First-principles data

Calculations on intermetallic Ca3Pd3Zn2 (#63) with r²SCAN yield a PDOS(E_F) of calcium 3d orbitals per eV per atom of Ca of 0.32, a PDOS(E_F) of palladium 4d orbitals per eV per atom of Pd of 0.11 and a PDOS(E_F) of zinc 3d orbitals per eV per atom of Zn of 0.006. With r²SCAN, we obtain for intermetallic PtInBi (#216) a PDOS(E_F) of platinum 5d orbitals per eV per atom of Pt of 0.22, a PDOS(E_F) of indium 5s orbitals per eV per atom of In of 0.15, a PDOS(E_F) of indium 5p orbitals per eV per atom of In of 0.22, a PDOS(E_F) of bismuth 6s orbitals per eV per atom of Bi of 0.055 and a PDOS(E_F) of bismuth 6p orbitals per eV per atom of Bi of 0.32. Calculations on intermetallic TiCoPtGa (#216) with r²SCAN yield a PDOS(E_F) of titanium 3d orbitals per eV per atom of Ti of 0.39, a PDOS(E_F) of cobalt 3d orbitals per eV per atom of Co of 0.089, a PDOS(E_F) of platinum 5d orbitals per eV per atom of Pt of 0.089, a PDOS(E_F) of gallium 4s orbitals per eV per atom of Ga of 0.004 and a PDOS(E_F) of gallium 4p orbitals per eV per atom of Ga of 0.078. With r²SCAN, we obtain for intermetallic PuAgSn (#194) a PDOS(E_F) of plutonium 6d orbitals per eV per atom of Pu of 0.40, a PDOS(E_F) of plutonium 5f orbitals per eV per atom of Pu of 2.64, a PDOS(E_F) of silver 4d orbitals per eV per atom of Ag of 0.056, a PDOS(E_F) of tin 5s orbitals per eV per atom of Sn of 0.016 and a PDOS(E_F) of tin 5p orbitals per eV per atom of Sn of 0.40. Calculations on YScTa2Ge2 (yttrium scandium tantalum germanide) (#99) with r²SCAN yield a PDOS(E_F) of yttrium 4d orbitals per eV per atom of Y of 0.47, a PDOS(E_F) of scandium 3d orbitals per eV per atom of Sc of 0.52, a PDOS(E_F) of tantalum 5d orbitals per eV per atom of Ta of 0.43, a PDOS(E_F) of germanium 4s orbitals per eV per atom of Ge of 0.005 and a PDOS(E_F) of germanium 4p orbitals per eV per atom of Ge of 0.064. With r²SCAN, we obtain for La2Pt4Si3Sb (P-4m2) a PDOS(E_F) of lanthanum 5d orbitals per eV per atom of La of 0.75, a PDOS(E_F) of lanthanum 4f orbitals per eV per atom of La of 0.12, a PDOS(E_F) of platinum 5d orbitals per eV per atom of Pt of 0.31, a PDOS(E_F) of silicon 3p orbitals per eV per atom of Si of 0.42, a PDOS(E_F) of antimony 5s orbitals per eV per atom of Sb of 0.065 and a PDOS(E_F) of antimony 5p orbitals per eV per atom of Sb of 0.21. With r²SCAN, we obtain for intermetallic RhGa3 (#63) a PDOS(E_F) of rhodium 4d orbitals per eV per atom of Rh of 0.35, a PDOS(E_F) of gallium 4s orbitals per eV per atom of Ga of 0.062 and a PDOS(E_F) of gallium 4p orbitals per eV per atom of Ga of 0.21. Calculations on Ba2Rh2Zn (Immm) with r²SCAN yield a PDOS(E_F) of barium 5d orbitals per eV per atom of Ba of 0.30, a PDOS(E_F) of rhodium 4d orbitals per eV per atom of Rh of 0.29 and a PDOS(E_F) of zinc 3d orbitals per eV per atom of Zn of 0.012. Calculations on Cu3WSe4 (copper tungsten selenide) (#215) with r²SCAN yield a PDOS(E_F) of copper 3d orbitals per eV per atom of Cu of 0.20, a PDOS(E_F) of tungsten 5d orbitals per eV per atom of W of 2.05 and a PDOS(E_F) of selenium 4p orbitals per eV per atom of Se of 0.36. With r²SCAN, we obtain for Sc3Co2B2N3 (#139) a PDOS(E_F) of cobalt 3d orbitals per eV per atom of Co of 0.75, a PDOS(E_F) of scandium 3d orbitals per eV per atom of Sc of 0.18, a PDOS(E_F) of boron 2p orbitals per eV per atom of B of 0.057 and a PDOS(E_F) of nitrogen 2p orbitals per eV per atom of N of 0.030. Calculations on LaSbAs2 (#8) with r²SCAN+rVV10 yield a PDOS(E_F) of lanthanum 5d orbitals per eV per atom of La of 0.004, a PDOS(E_F) of lanthanum 4f orbitals per eV per atom of La of 0.002, a PDOS(E_F) of antimony 5s orbitals per eV per atom of Sb of 0.004, a PDOS(E_F) of antimony 5p orbitals per eV per atom of Sb of 0.017, a PDOS(E_F) of arsenic 4s orbitals per eV per atom of As of 0.002 and a PDOS(E_F) of arsenic 4p orbitals per eV per atom of As of 0.010. With r²SCAN, we obtain for Ni12InSn3 (P4/mmm) a PDOS(E_F) of nickel 3d orbitals per eV per atom of Ni of 0.76, a PDOS(E_F) of indium 5s orbitals per eV per atom of In of 0.098, a PDOS(E_F) of indium 5p orbitals per eV per atom of In of 0.078, a PDOS(E_F) of tin 5s orbitals per eV per atom of Sn of 0.041 and a PDOS(E_F) of tin 5p orbitals per eV per atom of Sn of 0.088. Calculations on YSc3Zr2N6 (yttrium scandium zirconium nitride) (#12) with r²SCAN yield a PDOS(E_F) of yttrium 4d orbitals per eV per atom of Y of 0.19, a PDOS(E_F) of scandium 3d orbitals per eV per atom of Sc of 0.27, a PDOS(E_F) of zirconium 4d orbitals per eV per atom of Zr of 0.44 and a PDOS(E_F) of nitrogen 2p orbitals per eV per atom of N of 0.070. Calculations on LiMgCd6 (P-6m2) with r²SCAN yield a PDOS(E_F) of cadmium 4d orbitals per eV per atom of Cd of 0.004. With r²SCAN, we obtain for Ba2Sr3Ag2 (C2/m) a PDOS(E_F) of barium 5d orbitals per eV per atom of Ba of 0.95, a PDOS(E_F) of strontium 4d orbitals per eV per atom of Sr of 0.65 and a PDOS(E_F) of silver 4d orbitals per eV per atom of Ag of 0.020. Calculations on intermetallic Zr3Ir2In3 (#189) with r²SCAN yield a PDOS(E_F) of zirconium 4d orbitals per eV per atom of Zr of 0.34, a PDOS(E_F) of iridium 5d orbitals per eV per atom of Ir of 0.35, a PDOS(E_F) of indium 5s orbitals per eV per atom of In of 0.019 and a PDOS(E_F) of indium 5p orbitals per eV per atom of In of 0.15. Calculations on intermetallic Ni2RhGa (#119) with r²SCAN yield a PDOS(E_F) of nickel 3d orbitals per eV per atom of Ni of 0.77, a PDOS(E_F) of rhodium 4d orbitals per eV per atom of Rh of 0.59, a PDOS(E_F) of gallium 4s orbitals per eV per atom of Ga of 0.039 and a PDOS(E_F) of gallium 4p orbitals per eV per atom of Ga of 0.18. With r²SCAN+rVV10, we obtain for Y5Zn2Te2 (Cmce) a PDOS(E_F) of yttrium 4d orbitals per eV per atom of Y of 0.96, a PDOS(E_F) of zinc 3d orbitals per eV per atom of Zn of 0.021, a PDOS(E_F) of tellurium 5s orbitals per eV per atom of Te of 0.012 and a PDOS(E_F) of tellurium 5p orbitals per eV per atom of Te of 0.038. Calculations on intermetallic Ag6GaAl (#123) with r²SCAN yield a PDOS(E_F) of silver 4d orbitals per eV per atom of Ag of 0.053, a PDOS(E_F) of gallium 4s orbitals per eV per atom of Ga of 0.087, a PDOS(E_F) of gallium 4p orbitals per eV per atom of Ga of 0.63 and a PDOS(E_F) of aluminum 3p orbitals per eV per atom of Al of 0.53. With r²SCAN+rVV10, we obtain for BaHfZnAs3 (barium hafnium zinc arsenide) (#11) a PDOS(E_F) of barium 5d orbitals per eV per atom of Ba of 0.14, a PDOS(E_F) of hafnium 5d orbitals per eV per atom of Hf of 0.21, a PDOS(E_F) of zinc 3d orbitals per eV per atom of Zn of 0.023, a PDOS(E_F) of arsenic 4s orbitals per eV per atom of As of 0.009 and a PDOS(E_F) of arsenic 4p orbitals per eV per atom of As of 0.59. With r²SCAN, we obtain for Ba2La3NpN6 (barium lanthanum neptunium nitride) (#12) a PDOS(E_F) of barium 5d orbitals per eV per atom of Ba of 0.42, a PDOS(E_F) of lanthanum 5d orbitals per eV per atom of La of 0.56, a PDOS(E_F) of lanthanum 4f orbitals per eV per atom of La of 0.036, a PDOS(E_F) of neptunium 6d orbitals per eV per atom of Np of 0.065, a PDOS(E_F) of neptunium 5f orbitals per eV per atom of Np of 1.40 and a PDOS(E_F) of nitrogen 2p orbitals per eV per atom of N of 0.044. With r²SCAN, we obtain for intermetallic BaIrAl2 (#63) a PDOS(E_F) of barium 5d orbitals per eV per atom of Ba of 0.35, a PDOS(E_F) of iridium 5d orbitals per eV per atom of Ir of 0.31 and a PDOS(E_F) of aluminum 3p orbitals per eV per atom of Al of 0.37. Calculations on AuInSb (P3m1) with r²SCAN+rVV10 yield a PDOS(E_F) of gold 5d orbitals per eV per atom of Au of 0.11, a PDOS(E_F) of indium 5s orbitals per eV per atom of In of 0.11, a PDOS(E_F) of indium 5p orbitals per eV per atom of In of 0.34, a PDOS(E_F) of antimony 5s orbitals per eV per atom of Sb of 0.037 and a PDOS(E_F) of antimony 5p orbitals per eV per atom of Sb of 0.78. Calculations on HfZrSbAs (P-3m1) with r²SCAN yield a PDOS(E_F) of hafnium 5d orbitals per eV per atom of Hf of 0.47, a PDOS(E_F) of zirconium 4d orbitals per eV per atom of Zr of 0.45, a PDOS(E_F) of antimony 5s orbitals per eV per atom of Sb of 0.005, a PDOS(E_F) of antimony 5p orbitals per eV per atom of Sb of 0.035, a PDOS(E_F) of arsenic 4s orbitals per eV per atom of As of 0.001 and a PDOS(E_F) of arsenic 4p orbitals per eV per atom of As of 0.023. With r²SCAN, we obtain for intermetallic Ba2Pd6Bi (#12) a PDOS(E_F) of barium 5d orbitals per eV per atom of Ba of 0.34, a PDOS(E_F) of palladium 4d orbitals per eV per atom of Pd of 0.43, a PDOS(E_F) of bismuth 6s orbitals per eV per atom of Bi of 0.070 and a PDOS(E_F) of bismuth 6p orbitals per eV per atom of Bi of 1.08. With r²SCAN, we obtain for YPtZn3 (Cmcm) a PDOS(E_F) of yttrium 4d orbitals per eV per atom of Y of 0.92, a PDOS(E_F) of platinum 5d orbitals per eV per atom of Pt of 0.22 and a PDOS(E_F) of zinc 3d orbitals per eV per atom of Zn of 0.011. Calculations on intermetallic HfRh2Cu (#225) with r²SCAN yield a PDOS(E_F) of hafnium 5d orbitals per eV per atom of Hf of 0.55, a PDOS(E_F) of rhodium 4d orbitals per eV per atom of Rh of 0.69 and a PDOS(E_F) of copper 3d orbitals per eV per atom of Cu of 0.26. With r²SCAN, we obtain for La3NiN (Pnma) a PDOS(E_F) of lanthanum 5d orbitals per eV per atom of La of 0.85, a PDOS(E_F) of lanthanum 4f orbitals per eV per atom of La of 0.066, a PDOS(E_F) of nickel 3d orbitals per eV per atom of Ni of 0.34 and a PDOS(E_F) of nitrogen 2p orbitals per eV per atom of N of 0.072. With r²SCAN, we obtain for intermetallic Ti5NbGa3 (#193) a PDOS(E_F) of titanium 3d orbitals per eV per atom of Ti of 0.68, a PDOS(E_F) of niobium 4d orbitals per eV per atom of Nb of 0.34, a PDOS(E_F) of gallium 4s orbitals per eV per atom of Ga of 0.012 and a PDOS(E_F) of gallium 4p orbitals per eV per atom of Ga of 0.10. Calculations on Gd6H2C3O (#12) with r²SCAN yield a PDOS(E_F) of gadolinium 5d orbitals per eV per atom of Gd of 0.34, a PDOS(E_F) of gadolinium 4f orbitals per eV per atom of Gd of 0.003, a PDOS(E_F) of hydrogen 1s orbitals per eV per atom of H of 0.004, a PDOS(E_F) of carbon 2p orbitals per eV per atom of C of 0.062 and a PDOS(E_F) of oxygen 2p orbitals per eV per atom of O of 0.040. Calculations on intermetallic SrScIn2 (#123) with r²SCAN yield a PDOS(E_F) of strontium 4d orbitals per eV per atom of Sr of 0.45, a PDOS(E_F) of scandium 3d orbitals per eV per atom of Sc of 0.94, a PDOS(E_F) of indium 5s orbitals per eV per atom of In of 0.052 and a PDOS(E_F) of indium 5p orbitals per eV per atom of In of 0.37. With r²SCAN, we obtain for intermetallic LaNiZn3 (#63) a PDOS(E_F) of lanthanum 5d orbitals per eV per atom of La of 1.01, a PDOS(E_F) of lanthanum 4f orbitals per eV per atom of La of 0.11, a PDOS(E_F) of nickel 3d orbitals per eV per atom of Ni of 0.51 and a PDOS(E_F) of zinc 3d orbitals per eV per atom of Zn of 0.009.